1. ilmenite-type AgBiO₃: DFT-PBE (remark: doubtful) density of states within about 0.2 eV of the Fermi energy 0.230 states/eV per atom
2. rhombohedral K₂TaNbO₆ [No. 160], +1.5% (0001) biaxial strain: PW91 hole conductivity effective mass (directional harmonic mean) 1.611 m_e, strain energy per atom 5.106 meV atom⁻¹, mean in-plane stress σ∥ (positive = tensile) 3.961 GPa
3. trigonal NbWSSe₃ [No. 156]: GFN1-xTB (tight binding) single-crystal elastic constant C33 97.77 GPa, single-crystal elastic constant C44 1.82 GPa
4. Hf4RuN5 [I4/mmm]: DFT-PBE mass per unit volume 12.87 g/cc, avg. NN distance rNN 2.192 Å, a 3.188 Å, unit-cell parameter c 22.48 Å, mean distance between the ruthenium site and the 6 closest atoms 2.245 Å
5. monoclinic Cd₄SSeTe₂ [No. 6], +3% (001) biaxial strain: DFT-PBEsol lowest q = 0 optical phonon frequency ν_opt (minus sign if imaginary) 28.78 cm⁻¹
6. CuGaSSe, two-dimensional crystal: PBE+D4 (remark: doubtful) work function φ 5.17 eV
7. tetragonal InAlSb₂ [No. 115]: DFT-PBEsol Debye temperature ΘD from the average sound velocity 231.4 K
8. monoclinic HfPtS₄ [No. 10], +2% (100) biaxial strain: PBE+D3(BJ) longest S bond length in the first coordination shell 2.557 Å, ε⊥ (normal to the (100) plane) -1.791 %
9. La2PbSnO6 [I4/m]: DFT-PBE V/N 15.9 Å3/atom
10. orthorhombic Ba₂MnVO₆ [No. 25]: DFT-PBEsol a 3.915 Å, unit cell dimension b 7.720 Å, unit-cell parameter c 3.993 Å, mass per unit volume 6.558 g/cc, avg. NN distance rNN 2.050 Å, shortest Mn–X distance (X in the first shell) 1.957 Å
11. trigonal VNbC [No. 156]: WC density of states within about 0.2 eV of the Fermi energy 0.575 states/eV per atom, ⟨vF⟩ 2.370 10⁵ m/s
12. hexagonal Gd₂O₃, +1% (0001) biaxial strain: rigid-ion Morse (force field) strain energy per atom 1.762 meV atom⁻¹, mean in-plane stress σ∥ (positive = tensile) 1.861 GPa